We ran r2SCAN+U on TlPuV2O8 (C2/m, no. 12) and found that its E_f is -2.4 eV per atom. When Ti3Ag4 (I4/mmm, no. 139) is calculated with r²SCAN, the E_f is 0.0 eV per atom. When Hf2TiPd9 (P4/mmm, no. 123) is calculated with r²SCAN, the E_f is -0.8 eV per atom. We ran r²SCAN on Hf3Co8Ni (R3m, no. 160) and found that its E_f is -0.2 eV per atom. When WCr2Si6 (C222, no. 21) is calculated with r²SCAN, the E_f is -0.2 eV per atom. We ran r²SCAN on LaRhHg (Cmcm, no. 63) and found that its E_f is -0.7 eV per atom. We ran r²SCAN on Hf6Zr2N (Fm-3m) and found that its E_f is -0.4 eV per atom. We ran r2SCAN+rVV10 on Tl3Bi2PuS6 (C2/m) and found that its E_f is -0.8 eV per atom. We ran r2SCAN+rVV10 on Rb2SiTe2Se (C2/m, no. 12) and found that its E_f is -0.9 eV per atom. We ran r2SCAN+U on K2CdNp3O12 (P-1, no. 2) and found that its E_f is -2.4 eV per atom. We ran r²SCAN on PdPtBi (C2/m) and found that its E_f is -0.2 eV per atom. We ran r²SCAN on BaAg6Zn6 (Immm, no. 71) and found that its E_f is -0.1 eV per atom. We ran r2SCAN+rVV10 on C28H18N4O2 (P-1) and found that its E_f is 0.1 eV per atom. We ran r2SCAN+rVV10 on C14H18ClNO2 (P-1, no. 2) and found that its E_f is -0.2 eV per atom. We ran r²SCAN on Pd9PtAg2 (P4/mmm) and found that its E_f is 0.0 eV per atom. We ran r²SCAN on Li2YAsO (P4/mmm, no. 123) and found that its E_f is -1.9 eV per atom. We ran r²SCAN on NiRuP (P4/nmm) and found that its E_f is -0.6 eV per atom. We ran r²SCAN on Pr2(HPO3)3·H2O (P21/c, no. 14) and found that its E_f is -2.2 eV per atom. We ran r²SCAN on CsNpF6 (R-3) and found that its E_f is -3.6 eV per atom. We ran r²SCAN on Y3Sc5S8 (R-3m, no. 166) and found that its E_f is -2.1 eV per atom. When YHfNi2As2 (P63/mmc, no. 194) is calculated with r²SCAN, the E_f is -1.1 eV per atom. We ran r²SCAN on Sc2NH2 (P-3m1, no. 164) and found that its E_f is -1.3 eV per atom. We ran r²SCAN on GaNb4Se4S4 (F-43m, no. 216) and found that its E_f is -1.1 eV per atom. We ran r2SCAN+U+rVV10 on CoPaI6 (P-31m, no. 162) and found that its E_f is -0.8 eV per atom. When Y2Pt3GaSn4 (P-4m2) is calculated with r²SCAN, the E_f is -0.7 eV per atom. When Na2Cu3Ge4O12 (P-1, no. 2) is calculated with r2SCAN+U, the E_f is -1.6 eV per atom. When Ba2Ta5O9 (P4/mmm, no. 123) is calculated with r²SCAN, the E_f is -2.8 eV per atom. When Ti4CoPd3 (P4/mmm, no. 123) is calculated with r²SCAN, the E_f is -0.5 eV per atom. When LiTlTe2 (I-42d, no. 122) is calculated with r2SCAN+rVV10, the E_f is -0.5 eV per atom. We ran r²SCAN on Y2MnNpO8 (C2/m, no. 12) and found that its E_f is -3.0 eV per atom. When Nb2Fe3Ir (R-3m) is calculated with r²SCAN, the E_f is -0.2 eV per atom. We ran r²SCAN on TiSb2 (I4/mcm, no. 140) and found that its E_f is -0.4 eV per atom.